DFT results

wurtzite AlN (P63mc), Si on Al's site next to a vacancy of Al, charge -2, atom: N with 1 Si at 1.68 Å and 2 Al at 1.83 to 1.84 Å, 1.7 Å from the defect | r2SCAN | QTAIM atomic charge of N in the ground state -2.31 e | Δq_Bader(N) relative to the pristine bulk 0.09 e
wurtzite GaN (P63mc), Ca on Ga's site, charge -1, atom: N with 3 Ga at 1.88 to 1.89 Å and 1 Ca at 2.22 Å, 2.2 Å from the defect | r2SCAN | QTAIM atomic charge of N in the ground state -1.67 e | Δq_Bader(N) relative to the pristine bulk -0.06 e
h-BN, N on the B site (NB), at the measured lattice, charge 0 | r2SCAN | Bader partial charge q on one nitrogen atom lying 0.0 Å from the defect center 0.00 e | 3-atom average of the N net atomic charge (Bader) at 1.5 Å from the defect center -1.48 e | 6-atom average of the B net atomic charge (Bader) at 2.5 Å from the defect center 2.21 e | 3-atom average of the N net atomic charge (Bader) at 2.9 Å from the defect center -2.22 e | Bader partial charge q on one nitrogen atom lying 3.0 Å from the defect center -2.21 e | 2-atom average of the B net atomic charge (Bader) at 3.3 Å from the defect center 2.22 e
InSb (F-43m), N on Sb's site at the intrinsic stacking fault on (111), charge 0 | r2SCAN (VASP) | Bader charge on N at the site closest to the fault plane -1.2 e | d_min(N–In) at the site closest to the fault plane 2.293 Å | off-center displacement of N at the site closest to the fault plane 0.02 Å | Bader charge on N in the bulk-like region far from the fault -1.2 e | shortest N–In bond length far from the fault 2.296 Å | off-center displacement of N far from the fault 0.01 Å
Ru(0001) with one hcp-bound O atom per four top-layer Ru atoms (2×2 periodicity), N atom (bonded to 2 C and Si, and to Ru of the surface) of intact adsorbed SiH3(NMe2), coverage 0.99 per nm² | r2SCAN on r2SCAN+rVV10 geometries (remark: at best metastable, as a reacted form is lower) | Q_Bader of N (ground state) -1.42 e | Bader charge on core-ionised N, counting the hole's positive charge -1.29 e | core-hole-induced increase in the adsorbate's Bader electron count (overestimates CT) 0.39
cubic Si (Fd-3m, cubic), substitutional N solute on the Si site at a coherent (111) twin boundary, charge +1 | r2SCAN (VASP) | Bader charge on N at the site closest to the fault plane -2.1 e | d_min(N–Si) at the site closest to the fault plane 2.024 Å | off-center displacement of N at the site closest to the fault plane 0.02 Å | Bader charge on N in the bulk-like region far from the fault -2.1 e | shortest N–Si bond length far from the fault 2.021 Å | off-center displacement of N far from the fault 0.00 Å
amorphous Si3N4 with 4.3 NH2 and 4.3 NH per nm², surface N atom (bonded to H and 2 Si, and to B of the adsorbate; donating an H bond to N; 1.0 Å below the adsorbate-free surface's top heavy atom) beside intact adsorbed BCl3, coverage 0.86 per nm² | r2SCAN on r2SCAN+rVV10 geometries (remark: one small patch, and a learned potential made the glass; the surface is metastable, as it has a lower form) | Q_Bader of N (ground state) -2.04 e | Bader charge on core-ionised N, counting the hole's positive charge -1.66 e
a-SiO2 with OH coverage of 4.1 nm⁻², N atom (bonded to 2 C and Al) of intact adsorbed Al(NMe2)3, coverage 0.69 per nm² | r2SCAN on r2SCAN+rVV10 geometries (remark: one small patch, and a learned potential made the glass; the surface is metastable, as it has a lower form; at best metastable, as a reacted form is lower) | Q_Bader of N (ground state) -1.54 e | Bader charge on core-ionised N, counting the hole's positive charge -1.30 e | core-hole-induced increase in the adsorbate's Bader electron count (overestimates CT) 0.09
one additional N atom incorporated in an amorphous Ru50Ta50 matrix, in one cell, at the most stable site, with nearby atoms Ta 2.03, Ta 2.07, Ta 2.15, Ta 2.22, Ta 2.22 Å away | r2SCAN (remark: a learned potential made the glass) | q_Bader(N) -1.71 e | approximate partial volume of N 6.3 Å^3 | Δr_max over all host atoms (found for Ta) 0.41 Å
bare RuAl(110), N atom (bonded to 2 C and Al) of intact adsorbed Al(NMe2)3, coverage 1.00 per nm² | r2SCAN on r2SCAN+rVV10 geometries | Q_Bader of N (ground state) -1.47 e | Bader charge on core-ionised N, counting the hole's positive charge -1.30 e | core-hole-induced increase in the adsorbate's Bader electron count (overestimates CT) 0.76
adsorbate-free Mo(110), N atom (bonded to O, and to 3 Mo of the surface) of intact adsorbed NO, coverage 0.89 per nm² | r2SCAN on r2SCAN+rVV10 geometries | Q_Bader of N (ground state) -0.74 e | Bader charge on core-ionised N, counting the hole's positive charge -0.76 e | core-hole-induced increase in the adsorbate's Bader electron count (overestimates CT) 0.87
sinoite (Si2N2O), B-N pair (BSi–NO), charge +2 | r2SCAN (remark: the ground state's spin is unsure; the vacancy's electrons may be shared out unevenly) | Bader partial charge q on one nitrogen atom lying 0.8 Å from the defect center -0.67 e | q_Bader(N) for one atom 2.0 Å from the defect center (lower of 2 distinct values at this distance) -2.13 e | partial charge q from Bader analysis of one N atom 2.0 Å away from the defect center, the higher in signed value of 2 types there -1.12 e | Bader partial charge q on one nitrogen atom lying 2.1 Å from the defect center -2.26 e | q_Bader(Si) for one atom 3.1 Å from the defect center (lower of 2 distinct values at this distance) 2.95 e | partial charge q from Bader analysis of one Si atom 3.1 Å away from the defect center, the higher in signed value of 2 types there 3.13 e
gaseous tetramethylethylenediamine (tmeda), N atom (bonded to 3 C; one of 2 alike), isolated molecule | r2SCAN on r2SCAN+rVV10 geometries | Q_Bader of N (ground state) -1.13 e | Bader charge on core-ionised N, counting the hole's positive charge -1.13 e
(-111)-oriented monoclinic HfO2 after surface hydroxylation (2.3 × 10¹⁴ terminal and 2.3 × 10¹⁴ bridging OH groups/cm²), N atom (in C4H13HfN2O; bonded to 2 C and Hf, and to Hf of the surface; one of 2 alike) of the adsorbed product of the step O-Hf(NMe2)3* + H2O → O-Hf(NMe2)2(OH)* + HNMe2 (earlier: Hf(NMe2)4 binds at O-H and loses NMe2 as HNMe2), coverage 0.76 per nm² | r2SCAN on r2SCAN+rVV10 geometries (remark: the product may have lower forms) | Q_Bader of N (ground state) -1.30 e | Bader charge on core-ionised N, counting the hole's positive charge -1.21 e | core-hole-induced increase in the adsorbate's Bader electron count (overestimates CT) 0.23 | max–min spread in initial-state N 1s chemical shifts among like atoms 0.15 eV
adsorbate-free Cu(111), N atom (bonded to 2 C and Si, and to Cu of the surface; one of 2 alike) of intact adsorbed SiMe2(NMe2)2, coverage 1.14 per nm² | r2SCAN on r2SCAN+rVV10 geometries (remark: the hole is probably overscreened in this small cell) | Bader charge on core-ionised N, counting the hole's positive charge -1.31 e | core-hole-induced increase in the adsorbate's Bader electron count (overestimates CT) 0.40
bare, unpassivated (100) TiN, surface N atom (bonded to 5 Ti, and to In of the adsorbate; level with the adsorbate-free surface's top heavy atom) beside intact adsorbed InMe3, coverage 0.86 per nm² | r2SCAN on r2SCAN+rVV10 geometries | Q_Bader of N (ground state) -1.80 e | Bader charge on core-ionised N, counting the hole's positive charge -1.50 e
amorphous Al2O3 with a surface fluorine density of 7.2 nm⁻², N atom (bonded to 3 Si, and to Al of the surface) of intact adsorbed trisilylamine, coverage 0.90 per nm² | r2SCAN on r2SCAN+rVV10 geometries (remark: one small patch, and a learned potential made the glass; the surface is metastable, as it has a lower form) | Q_Bader of N (ground state) -2.34 e | Bader charge on core-ionised N, counting the hole's positive charge -1.76 e | core-hole-induced increase in the adsorbate's Bader electron count (overestimates CT) 0.12
gaseous (diethylamino)trimethylsilane (SiMe3(NEt2)), N atom (bonded to 2 C and Si), isolated molecule | r2SCAN on r2SCAN+rVV10 geometries | Q_Bader of N (ground state) -1.56 e | Bader charge on core-ionised N, counting the hole's positive charge -1.33 e
cubic GaSb (F-43m, cubic), substitutional N on the Sb sublattice at an anti-phase boundary on (110), charge 0 | r2SCAN (VASP) | Bader charge on N at the site closest to the fault plane -1.3 e | d_min(N–Ga) at the site closest to the fault plane 2.079 Å | off-center displacement of N at the site closest to the fault plane 0.09 Å | Bader charge on N in the bulk-like region far from the fault -1.3 e | shortest N–Ga bond length far from the fault 2.082 Å | off-center displacement of N far from the fault 0.03 Å
cubic Rh (Fm-3m, cubic), cleavage along a (111) plane decorated with N interstitials, 4.0 N per nm² or 1 per 4 primitive cells of the plane, neutral cell, cut between atomic planes 2.19 Å apart, with N on the relaxed surface after cleaving | r2SCAN | N Bader charge -0.69 e | nearest N–Rh separation 1.894 Å | N height above the topmost host atom 1.03 Å
TiN(001)/amorphous HfO2/TiN(001) with an excess of 5.2 O atoms nm⁻², N atom (bonded to 4 Ti at 1.98 to 2.07 Å; 2.2 Å from the defect's centre; in the electrode's outer plane) at a Ti vacancy (in the electrode's outer plane) in a stack | r2SCAN (remark: one small model of the interface; the stack has a lower, rebuilt form; atoms move off their sites) | topological (Bader) charge of N in the ground state -1.59 e